Calculated properties

Calculations on Cu migration by the vacancy mechanism in hcp Ru [P63/mmc] (path: the lowest for long-range travel, on Ru's site, paired with a vacancy of Ru) with DFT-PBEsol (remark: this method missed its lab check) yield a minimum eigenvalue of ΔP_ij = P_ij(saddle) − ⟨P_ij(ground state)⟩, averaged over orientations, P being the elastic dipole tensor (positive for expansion) of -1.3 eV, a ΔP_2 (ΔP_1 ≤ ΔP_2 ≤ ΔP_3), principal values of the saddle-point elastic dipole minus the orientation-averaged ground-state dipole, positive = expansive of -0.4 eV and a max. principal value of the migration dipole tensor, transition state minus orientational average of the ground state (> 0 for expansion) of 12.0 eV.

With hybrid DFT (HSE06), we obtain for N on O's site next to interstitial F in bixbyite In2O3 [Ia-3] (charge -1, spin 1/2, about C1 symmetry, nucleus: O with 4 In at 2.17 to 2.21 Å, 2.8 Å from the atom with the most spin) (remark: a lower, rearranged state exists) an a_iso(¹⁷O) of -11.9 MHz, an anisotropic ¹⁷O hyperfine coupling constant b (A∥ = a + 2b) of -6.49 MHz, an oxygen-17 quadrupole coupling constant (QCC) of 1.02 MHz, an asymmetry of the EFG tensor of 0.09, a net spin within the atom's Voronoi cell of 0.036 electrons and an integrated s spin density inside the atomic PAW sphere of 0.002 electrons.

With ωB97X-D3(BJ), we obtain for gaseous Fe(OAc)2 (name: bis(acetato)iron) a r(Fe-O) (center to ligand) of 2.067 Å, a smallest O–Fe–O bond angle of 64 deg and a widest O–Fe–O angle of 136 deg.

Calculations on a free-standing 0.79 nm diameter [100] nanowire of Mo3Al [Pm-3n] (16 atoms per repeat, as Al4Mo12) with RPBE on rescaled r²SCAN geometries (remark: not checked against measurements) yield an E − E_bulk per atom at 0 K of 1.340 eV atom⁻¹ and an effective surface energy γ_eff at 0 K (excess energy per nominal area) of 2.75 J/m².

Calculations on Ta on Al's site in NiAl [Pm-3m] with DFT (r2SCAN) (remark: not checked against measurements) yield a formation energy relative to the most stable Ta site in the extreme Ni-rich limit, where a native defect has zero formation energy of 0.00 eV, a formation energy relative to the most stable Ta site in the extreme Al-rich limit, where a native defect has zero formation energy of 0.00 eV and a ΔE_f relative to the most stable Ta site (midpoint chemical potentials) of 0.00 eV.

With r²SCAN+rVV10, we obtain for the reaction HCl(g) → Cl(surface) + 1/2 H2(g) on initially bare AlN(10-10), after adsorbing 8.6 Cl per nm² (0.93 nm² cell) (remark: not checked against measurements; a rebuilt layer, which a real surface needn't reach) a mean energy of reaction for building up this coverage from zero of -0.71 eV.

Calculations on P_B in cubic BN [F-43m] (charge state 0, 1×10²⁰ defects per cm³) with HSE06 (partly with r²SCAN force constants) + T-matrix and Boltzmann transport (remark: the same calculation in r2SCAN missed its lab check; from a small supercell, whose images affect the defect strongly) yield a mean phonon-defect scattering rate at 3 THz (mass perturbation only) of 0.059 ns⁻¹, a mean phonon-defect scattering rate at 4 THz (mass perturbation only) of 0.20 ns⁻¹, a mean phonon-defect scattering rate at 6 THz (mass perturbation only) of 1.3 ns⁻¹, a mean phonon-defect scattering rate at 8 THz (mass perturbation only) of 6.3 ns⁻¹, a mean phonon-defect scattering rate at 12 THz (mass perturbation only) of 100 ns⁻¹ and a mean phonon-defect scattering rate at 16 THz (mass perturbation only) of 85 ns⁻¹.

Calculations on tetragonal (P42/nmc) Hf0.5Zr0.5O2:Al with Al at a cation-site fraction of 6.25% and compensating V_O at an O-site fraction of 1.56% (polar-phase (001) in-plane lattice, ε_∥ = -1%, this phase in its lowest-energy epitaxial orientation, single quasirandom Hf15Zr15Al2O63 supercell) with DFT (r2SCAN) (remark: the same calculation in r2SCAN+rVV10 missed its lab check) yield a film energy relative to the polar orthorhombic phase (Pca2_1) film of 14.3 meV per formula unit.

Calculations on an O atom (bonded to H and C) of intact adsorbed acetic acid on bare α-Al2O3(0001) (coverage 0.73 per nm²) with r²SCAN ΔSCF on r²SCAN+rVV10 geometries (remark: at best metastable, as a reacted form is lower) yield an initial-state contribution to the substrate-referenced oxygen 1s binding-energy shift of 4.38 eV.

Calculations on the Frank partial of vacancy type in AlAs [F-43m] (Burgers vector 1/3⟨111⟩, line along ⟨110⟩, fault plane (111), lowest core structure found, dipole array with cores 17 Å apart) with DFT (r2SCAN) (remark: not checked against measurements; a split core, whose energy depends on the cell) yield an E_core (r_c = b, mean of Al and As cores) of 0.869 eV/Å and a total energy per unit length of dislocation line, E_core + E_el + E_SF, Al/As core average of 1.066 eV/Å.

With DFT (r2SCAN), we obtain for a W vacancy in a stack of monoclinic HfO2(010) between W(110) electrodes with 5.6 more O per nm² (in the electrode's outer plane at interface 1, at a site bonded to 1 O + 10 W, 9.4×10¹³ per cm²) (remark: one site in one model; only its sign was checked against measurements) a ΔΦ_B,n (> 0 when the effective work function increases) of -0.09 eV.

Calculations on the reaction PH3(g) → PH2* + H* (dissociative adsorption) at the two atoms of the upper terrace's last dimer (bare Si and bare Si) on otherwise H-covered Si(001)-(2×1) with SB steps (rebonded) (surface cell area 4.73 nm²) with r²SCAN+rVV10 (remark: this method missed its lab check on barriers) yield an activation energy from the adsorbed state of 0.55 eV, a ΔE_TS with reactants at infinite separation as reference of -0.38 eV and a ΔE‡_rev of 1.97 eV.

With HSE06 (relaxed in HSE06), we obtain for a substitutional chlorine impurity (Cl_O) in amorphous In-Ga-Zn-O of composition In:Ga:Zn = 1:1:2 (site: O, original coordination: 2 Zn (1.97, 2.07 Å) + 2 In (2.13, 2.29 Å), Fermi level: CBM, reference states: ½Cl2 and ½O2) (remark: a learned potential made the glass; not checked against measurements; one site in one model; includes a lasting rearrangement of the glass) an E_form, charge state -1 of 4.20 eV.

With TASK on r²SCAN geometries, we obtain for Be-doped InP (F-43m, 6.1×10²⁰ cm⁻³, 3.12% of In sites substituted) (periodic impurity array (q = 0), undoped r2SCAN+rVV10 latt. params., w/o SOC) (remark: not checked against measurements) a number of valence-band holes per acceptor of 1.

With hybrid DFT (HSE06), we obtain for orthorhombic CaPtCd [Pnma] (r2SCAN cell and atomic positions, with c > a > b) a v_F (Fermi-surface average) of 8.30 ×10⁵ m/s.

With PBEsol ΔSCF on r²SCAN+rVV10 geometries, we obtain for a surface Zr atom (bonded to 6 O, and to O of the adsorbate; 1.6 Å below the adsorbate-free surface's top heavy atom) beside reacted tBuCOOH (split into C5H9O2 (on Zr) and H (on O)) on hydroxylated monoclinic ZrO2(-111), with 4.5 bridging OH per nm² (coverage 0.75 per nm²) (remark: its lab check passed, but had no case like this; its calibration, in a metal, may not carry over; other products may be lower; less sure for a transition metal in a compound) a Zr 3d5/2 binding energy (referenced to the vacuum level of the adsorbate-free surface, calibrated to one measured line) of 185.76 eV.

Calculations on SiHCl2_ads → SiHCl_ads + Cl_ads on silicon-terminated TaSi2(10-12) with RPBE//rev-vdW-DF2 yield a barrier height from the adsorbed reactant to the transition state of 0.29 eV.

With LAK on r²SCAN geometries, we obtain for InGaZnO4 (R3m) with Zr on 11.1% of the In sites (1.4×10²¹ cm⁻³) (crystal with Ga and Zn in separate layers, periodic array of neutral dopants, at the undoped r2SCAN lattice, no spin-orbit coupling) (remark: the same calculation in HSE06 missed its lab check) a free-carrier optical mass for light polarised along c (rigid-band host, equal electron concentration) of 0.518 mₑ and a free-carrier optical mass for light polarized perpendicular to c (rigid-band host, equal electron concentration) of 0.444 mₑ.

Calculations on a single adatom of Ru on W(110) with one quarter of its top-layer sites taken by Sn with r²SCAN+rVV10 (remark: the added element's arrangement is assumed) yield a d_TS(ad–W), shortest, lowest-barrier hop of 2.21 Å, a height above the topmost atom of the clean surface at the saddle point of the lowest-barrier hop of 1.35 Å, a Bader charge at the transition state for the most favourable hop of -0.42 e and a size of the adatom's Hirshfeld spin moment at the activated state of the easiest hop of 0.00 Bohr magnetons.

Calculations on a Ga vacancy near the interface of Al2O3 on GaN(0001) (in GaN, 1.6 Å from interface 2 (GaN (000-1), N face, against Al2O3), 4 N neighbours) with hybrid DFT (HSE06) (remark: one site in one model; the defect moves or rebonds away from this site) yield a net spin moment of the cell at charge +4 of 1 Bohr magnetons, a shortest N-N distance across the vacancy in charge state +4 of 1.27 Å and a peak single-atom spin from Hirshfeld population analysis, on N, in the +4 charge state of 0.75 Bohr magnetons.

With r²SCAN with a full core hole, we obtain for an O atom (neighbours Ga at 1.85 Å (which has 4 O), In at 2.19 Å (6 O), In at 2.28 Å (6 O), In at 2.36 Å (6 O)) in amorphous phase of In-Ga-Zn-O with 3:1:2 cation stoichiometry (no defects, quench #3, broadening = 1 eV, energy calibrated to expt. ZnO peak) (remark: not checked against measurements; a learned potential made the glass) an O K-edge XANES peak height (absolute cross section, peak 1 of 3) of 1.24 Mb, a maximum cross-section σ_max of O K-edge absorption peak 2 of 3 of 0.69 Mb and a photoabsorption cross-section σ at the 3rd of 3 O K-edge peaks of 0.76 Mb.

With rev-vdW-DF2 on r²SCAN+rVV10 geometries, we obtain for the reaction Mg-O + H2O → Mg-OH + H-O of one molecule with one Mg-O bond in non-crystalline MgAl2O4 (for cleavage of one typical Mg–O bond of length 2.08 Å, Mg center bound to 5 O, departing O bound to 1 Al and 3 Mg, angles at O of 89°, 109° and 128° to the bond) (remark: barely checked against measurements; a learned potential made the glass; other bonds change too; probably about 0.2 eV too low, to judge by coupled cluster on molecules; the search is unsure in glasses with a metal) a TS energy (relative to the isolated molecule and bare glass) of 1.50 eV.

With DFT (r2SCAN), we obtain for TaN [P-6m2] (WC-type structure, in shear on (0001) along [1-100], other stresses relaxed) a relative change in shear-plane spacing at 1.4% shear strain of 0.0 %, a relative change in shear-plane spacing at 3.5% shear strain of 0.1 %, a relative change in shear-plane spacing at 7% shear strain of 0.2 %, a relative change in shear-plane spacing at 10.5% shear strain of 0.5 %, a relative change in shear-plane spacing at 14% shear strain of 0.9 % and a relative change in shear-plane spacing at 15.9% shear strain of 1.1 %.

With ωB97X-D3(BJ), we obtain for gaseous SbHBr2⁺ (doublet, rearranged, cation of: dibromohydridoantimony) a lowest Hirshfeld spin population among the bromine atoms of 0.03 and a most positive spin population of an individual bromine atom from Hirshfeld analysis of 0.12.